At the HSE level, Sc$_2$CaSiO$_6$ in Cc (at the lattice parameters of CaAl$_2$SiO$_6$) shows a computed electronic band gap of 6.32 eV.